Simulation summary

| compound | symmetry | case | theory | remark | result |
|---|---|---|---|---|---|
| BaSrCdPBi | #36 | - | DFT-PBEsol | - | average volume per atom 31.5 A^3/atom |
| A15 Cr₃Ge | - | Pd_Ge, 25% Pd-doped | DFT-r2SCAN | - | lattice parameter a 4.569 Å; mean dopant-site bond length (CN = 12) 2.591 Å; relative change in volume per atom 1.496 % |
| cubic perovskite BZO | - | Y_Ba, 1 out of 8 | DFT-r2SCAN | doubtful | substitution energy E_sub 1.73 eV |
| AlMnAg₂S₄ | #82 | v_Ag⁰ (site 1 of 2), periodic cell with 32 atoms | DFT-PBEsol | doubtful: the average over energy may be far from the value at the Fermi level itself, and can even change the other way | DOS within ~0.4 eV of EF 0.354 states/eV per atom |
| tetragonal zircon bismuth orthovanadate | #141 | Ag_Bi, 1 out of 8 | DFT-PBEsol | - | substitution energy E_sub 5.60 eV |
| HgCd₂MgS₄ | #156 | v_Mg⁰, periodic cell with 32 atoms | rSCAN | doubtful: the moment doesn't fit the electron count, so bands are partly filled on this k-mesh | net μ_spin per cell 1.645 μB; maximum spin magnetic moment on a single atom 0.301 μB |
| cesium monouranate | #139 | (100)-oriented surface, 8.7 Å thick film | DFT-HSE06 | - | calculated energy gap 3.34 eV |
| tetragonal YNbO4 | I41/a | (001) surface, 13.6 Å film | DFT-HSE06 | - | E_surf 0.86 J/m² |
| CuBaSbTe₃ | #11 | - | DFT-HSE06 | - | calculated energy gap 1.10 eV |
| ScCo4Al | F-43m | - | SOGGA11 | - | DOS within ~0.4 eV of EF 1.293 states/eV per atom; spin polarization near the Fermi level -37.23 %; maximum spin magnetic moment on a single atom 0.774 μB |
| CaPd2SiP | I4mm | - | DFT-PBEsol | - | average volume per atom 16.6 A^3/atom |
| Al₃Sc₅N₈ | #81 | v_Sc⁰ (site 2 of 4), periodic cell with 32 atoms | DFT-HSE06 | - | net μ_spin per cell 1 μB; maximum spin magnetic moment on a single atom 0.175 μB |